Calculated properties

formula  space group  system  functional  remark  result
CoIn2  Fddd  -  r²SCAN+rVV10  -  electronic density of states near the Fermi level (within about 0.4 eV) 0.859 states/eV per atom
copper zinc germanium sulfide  Ama2  biaxially strained by -1.5% in the (100) plane  HSE06  -  electronic density of states near the Fermi level (within about 0.4 eV) 0.188 states/eV per atom
Ge3Si2C  P3m1  +1.5% uniaxial deformation along [0001]  GFN1-xTB (tight binding)  -  electronic density of states near the Fermi level (within about 0.4 eV) 0.201 states/eV per atom; strain energy Es 2.117 meV atom⁻¹; uniaxial stress σ (positive in tension) 2.233 GPa
GeSn8C3  P3m1  -  HSE06  -  electronic density of states near the Fermi level (within about 0.4 eV) 0.345 states/eV per atom
Ta4V6GeSi  P-3m1  -  PBEsol  -  electronic density of states near the Fermi level (within about 0.4 eV) 1.019 states/eV per atom
MnFe2PtNi2  P4mm  -  r2SCAN  doubtful  electronic density of states near the Fermi level (within about 0.4 eV) 0.645 states/eV per atom; largest local magnetic moment (spin contribution) 3.894 Bohr magnetons
UNi2Si2  I4/mmm  -  r2SCAN  doubtful: the cells may be in different spin or electronic states, so their differences needn't come from the stated change  electronic density of states near the Fermi level (within about 0.4 eV) 0.909 states/eV per atom; spin polarization near the Fermi level 13.70 %; largest local magnetic moment (spin contribution) 2.121 Bohr magnetons
TiZr6Bi  P-3  -  HSEsol  -  electronic density of states near the Fermi level (within about 0.4 eV) 1.030 states/eV per atom